Crystal; System; Functional; Remark; ¹⁷O quadrupole coupling constant (C_Q) [MHz]; Electric field gradient asymmetry parameter
amorphous InGaZnO4 cooled from the melt at 270 K/ps; "O atom (bonded to 1 Ga and 3 Zn; 3.20 Å from the defect) at an O vacancy (charge +2; the missing O was bonded to 1 In, 1 Ga and 2 Zn; nearest metals Ga at 2.2 Å, In at 2.4 Å, Zn at 2.7 Å, Zn at 2.9 Å and Ga at 3.3 Å)"; r2SCAN; "such values missed their lab check; a learned potential made the glass"; -3.19; 0.20